Computed values

When solid Re(C5H4I)(CO)3 (C5H4I has SMILES Ic1cc[cH-]c1) (molecular crystal structure, sp. gr. P212121, primitive cell containing 4 f.u.) is calculated with rev-vdW-DF2, the d$_{avg}$(Re–C) is 2.170 Å, the closest approach of iodine and oxygen atoms in different molecules is 3.19 Å, the closest approach of oxygen and hydrogen atoms in different molecules is 2.39 Å, the closest approach of carbon and hydrogen atoms in different molecules is 2.83 Å and the closest approach of rhenium and carbon atoms in different molecules is 4.17 Å.